Calculated properties

## a free-standing (100) film of 8 cation layers cut from tetragonal (P42/nmc) Hf0.5Zr0.5O2, indexed on a 3.6 × 3.6 × 5.2 Å cell, Hf and Zr in alternate planes, with 3 NH3 taken up on each face per 37 Å² cell
r2SCAN+rVV10 results
remark: the same calculation in HSE06 missed its lab check; some molecules are loosely bound and turn easily; sensitive to the arrangement of H; the k-mesh can miss a band edge
bulk-referenced ionization potential (average of the two surfaces): 5.51 eV

## freestanding (-111)-oriented monoclinic Hf0.5Zr0.5O2 (P21/c) thin film with a thickness of 6 cation layers, Hf and Zr in alternate planes, with 2 H2O taken up on each face, doped with 1 Ti for Hf per 44 Å² cell, dopants in the middle layers
r2SCAN+rVV10 results
remark: not checked against measurements; sensitive to the arrangement of H; the k-mesh can miss a band edge
vacuum level minus VBM at the face whose vacuum level was higher before doping: 6.61 eV
ionization potential, face with the lower vacuum level before doping: 6.46 eV
electron affinity at the face with the higher pre-doping vacuum level: 3.21 eV
electron affinity at the face with the lower pre-doping vacuum level: 3.07 eV
calculated energy gap (counting any surface states): 3.39 eV

## a free-standing (001) film of 6 cation layers cut from θ (C2/m) Al2O3, indexed on a 11.8 × 2.9 × 5.6 Å cell, at -2% biaxial strain, bare
one-shot HSE06 on r2SCAN+rVV10 orbitals and geometries results
remark: not checked against measurements; the k-mesh can miss a band edge
ionisation potential averaged over the two faces: 9.60 eV
mean electron affinity of the two faces: 4.55 eV

## a free-standing (100) film of 12 cation layers cut from α-PbO2-type (Pbcn) GeO2, indexed on a 4.3 × 5.3 × 4.8 Å cell, bare
one-shot HSE06 on r2SCAN+rVV10 orbitals and geometries results
remark: this method missed its lab check; the k-mesh can miss a band edge
bulk-referenced ionization potential (average of the two surfaces): 10.09 eV